Within GGA-PBEsol, a neutral Al-site vacancy (next to 6 Al, 3 Cu and 3 Ni) in NiCuAl3 [R3m, #160] (35-atom cell, chemical potentials of the pure elements) is found to have a formation enthalpy of 1.76 eV.

Within r²SCAN, Nb5W2 (1 0 0) [I4/mmm, #139] (8.0 Å slab) is found to have an average nearest-neighbor distance of 2.705 angstrom, an extent of the slab's atomic coordinates along the surface normal of 6.453 angstrom and a smallest interatomic separation of 2.591 angstrom.

A neutral Ni-site vacancy (next to 4 Co, 6 Fe and 2 Ni) in Fe4Co3Ni3 [Pm, #6] (periodic cell with 40 atoms) was studied in r²SCAN (remark: doubtful: the cells may differ in a second way, such as a distortion that only some of them made, so their differences needn't come from the stated change), where its D(E) averaged from about 0.4 eV below to about 0.4 eV above E_F equals 0.756 states/eV per atom, its spin polarization near E_F equals -66.13 %, its total spin moment m_s of the cell equals 74.27 μB and its maximum site-projected spin moment equals 2.947 μB.

A neutral Se-on-I antisite defect in Mo3Se3I [R-3, #148] (28-atom cell, chemical potentials of the pure elements) was studied in GGA-PBEsol, where its formation enthalpy equals 0.28 eV.

NaLiMn2Cl6 [R3] was studied in WC, where its net magnetic moment μ equals 1.00 μB/atom.

Within r²SCAN, ordered Ta2.5Nb1.5CN [P3m1, #156] is found to have a cell parameter a of 3.113 angstrom and a cell parameter along the c axis of 19.57 angstrom.

LaYGa2 (1 1 0) [P4/mmm, #123] (20.5 Å slab) was studied in optPBE-vdW, where its D(E) averaged from about 0.2 eV below to about 0.2 eV above E_F equals 0.610 states/eV per atom.

ordered CdS0.75Te0.25 (0 1 0) [Cm, #8] (10.6 Å slab) was studied in r²SCAN, where its VBM depth below vacuum equals 5.97 eV.

Within GGA-PBEsol, Ta2Al (1 0 1) [I4/mcm, #140] (5.9 Å slab) is found to have a D(E) averaged from about 0.2 eV below to about 0.2 eV above E_F of 0.884 states/eV per atom.

Within r²SCAN, Co5PdNi6 [Cmmm, #65] is found to have a cell parameter a of 3.496 angstrom, a unit-cell edge length b of 10.46 angstrom, a cell parameter along the c axis of 7.239 angstrom, a ρ_calc of 9.454 g/cm^3, an average nearest-neighbor distance of 2.438 angstrom and a smallest interatomic separation of 2.321 angstrom.

Within GGA-PBEsol, CrRuIrGa [F-43m, #216] (remark: not the ground state) is found to have an atomic volume of 13.3 Å³/atom.

Within HSEsol, the (100) surface of TiNb7 [I4/mmm] (11.5 Å film) is found to have a D(E) averaged from about 0.2 eV below to about 0.2 eV above E_F of 1.110 states/eV per atom.